DFT results

| Formula | Functional | Remark | Result |
|---|---|---|---|
| cubic titanium carbide (100) covered by cubic LaRu2 (110) | r²SCAN+rVV10 | - | ideal work of separation (W_sep) 3.23 J/m2; minimum distance across the interface d_min 1.96 Å; contact potential difference -0.987 eV |
| vanadium (110)/hafnium oxide (111) (baddeleyite structure) interface | r²SCAN+rVV10 | this method failed a lab check: a work of adhesion's change between two substrates | separation work 2.39 J/m2; work of adhesion (limited to the metal's work of cohesion) 2.39 J/m2; Young–Dupré contact angle 101 ° |
| cubic rubidium hexachlorotellurate (100) covered by tetragonal barium trisulfide (001), coincidence cell 2 | r²SCAN+rVV10 | - | ideal work of separation (W_sep) 0.250 J/m2; minimum distance across the interface d_min 3.21 Å; interfacial dipole energy 2.16 eV |
| F-43m YNiBi(110) on F-43m HfPdSn(110) | r²SCAN+rVV10 | - | ideal work of separation (W_sep) 3.52 J/m2; minimum distance across the interface d_min 2.56 Å; interfacial dipole energy -0.846 eV |
| Pnma GdGaO3(001) on Fd-3m Si(100), fit 3 | r²SCAN+rVV10 | - | ideal work of separation (W_sep) 1.95 J/m2; minimum distance across the interface d_min 1.67 Å; interfacial dipole energy -1.53 eV |
| hexagonal zinc oxide (11-20) covered by orthorhombic Bi2GeO5 (100) | r²SCAN+rVV10 | - | ideal work of separation (W_sep) 2.13 J/m2; minimum distance across the interface d_min 1.96 Å; interfacial dipole energy 0.219 eV |
| cubic ceria (110) covered by tetragonal Si3Ge (112) [diamond structure (110)] | r²SCAN+rVV10 | - | ideal work of separation (W_sep) 2.53 J/m2; minimum distance across the interface d_min 1.65 Å; interfacial dipole energy 1.60 eV |
| trigonal SrMg2N2 (0001) covered by chalcopyrite copper indium telluride (001) | r²SCAN+rVV10 | - | ideal work of separation (W_sep) 0.729 J/m2; minimum distance across the interface d_min 2.17 Å; interfacial dipole energy 2.16 eV |
| tetragonal tellurium dioxide (110) covered by trigonal lanthanum oxide (0001) | r²SCAN+rVV10 | - | ideal work of separation (W_sep) 0.526 J/m2; minimum distance across the interface d_min 2.28 Å; interfacial dipole energy 0.0811 eV |
| hexagonal ruthenium (10-10) covered by orthorhombic dinickel silicide (101), coincidence cell 4 | r²SCAN+rVV10 | - | ideal work of separation (W_sep) 4.88 J/m2; minimum distance across the interface d_min 2.35 Å; contact potential difference 0.119 eV |
| mullite-type Bi2Al4O9 (100) covered by tetragonal InGaP2 (112) [zincblende (110)] | r²SCAN+rVV10 | - | ideal work of separation (W_sep) 0.681 J/m2; minimum distance across the interface d_min 2.10 Å; interfacial dipole energy 1.39 eV |
| hexagonal molybdenum diselenide (0001) covered by tetragonal molybdenum disilicide (101), coincidence cell 2 | r²SCAN+rVV10 | this method failed a lab check: work of separation | ideal work of separation (W_sep) 0.358 J/m2 |